crystal & space group & theory & remark & formation energy from the elements [eV/atom] & expt. \\
\hline
Ta-Ru-Co compound Ta$_{6}$RuCo & Pm$\bar{3}$, cubic & PET-OMat-S (machine-learned potential) & - & -0.15 & - \\
Sr$_{3}$Ga$_{2}$SnGe (strontium gallium tin germanide) & Imm2, orthorhombic & hybrid DFT (HSE06) & - & -0.63 & - \\
Ba$_{2}$AlTaO$_{6}$ (barium aluminum tantalum oxide) & Fm$\bar{3}$m, cubic & DFT (LDA) & doubtful: it includes the strain energy of another functional's geometry & -3.57 & - \\
CsKPdO$_{2}$ (cesium potassium palladium oxide) & C2/m, monoclinic & DFT-PBEsol & - & -1.02 & - \\
CuPSe & Pnma, orthorhombic & DFT-PBEsol & - & -0.14 & - \\
ZnGeAs2 & R3m & PET-OMat-S (machine-learned potential) & - & -0.10 & ZnGeAs2 (I-42d): formation enthalpy = -73.2 kJ/mol \\
In2Au2Ag & P-3m1 & mBEEF & - & -0.27 & - \\
PtNi3S6 & R3 & DFT (r2SCAN) & - & -0.38 & - \\
CsTiO6Cl & P312 & DFT-PBEsol & - & -1.07 & - \\
HfNbC (hafnium niobium carbide) & Pmn2$_{1}$, orthorhombic & optB86b-vdW & - & -0.62 & - \\
NaH$_{2}$I & Pmmn, orthorhombic & DFT (r2SCAN) & - & -0.77 & - \\
CsNaLi$_{4}$AsP & Pmm2, orthorhombic & DFT-PBEsol & - & -0.52 & - \\
Ca6MgCd3Al2 & I4mm & hybrid DFT (HSE06) & - & -0.24 & - \\
CaAgSi$_{3}$ (calcium silver silicide) & I4mm, tetragonal & rev-vdW-DF2 & - & -0.16 & - \\
Rh-Pt compound Rh$_{3}$Pt & I4/mmm, tetragonal & PET-MAD-S 1.6 (machine-learned potential) & - & -0.07 & - \\
CdMg$_{4}$O$_{5}$ (cadmium magnesium oxide) & I$\bar{4}$m2, tetragonal & DFT (r2SCAN) & - & -2.48 & - \\